First-principles data

crystal	space group	method	remark	result
Cu₄PdNb	F4̄3m, cubic	PBEsol	-	density of states N(E) averaged over approximately E_F ± 0.2 eV 0.643 states/eV per atom; Hill shear modulus 88.44 GPa; Hill Young's modulus E_H 230.7 GPa; second-order elastic constant C11 309.1 GPa; second-order elastic constant C12 139.8 GPa; second-order elastic constant C44 91.07 GPa
Ca2Ag2SeTeF2	P4mm	PET-MAD-S 1.6 (machine-learned potential)	without LO-TO splitting	ω_max(Γ) 286 1/cm
Ir₂VMo	P4/mmm, tetragonal	SCAN	-	density of states N(E) averaged over approximately E_F ± 0.2 eV 0.801 states/eV per atom; average band velocity magnitude at E_F 4.836 10⁵ m/s
Al₂Au₄TiSc	P4/mmm, tetragonal	vdW-DF3-opt2	-	density of states N(E) averaged over approximately E_F ± 0.2 eV 0.348 states/eV per atom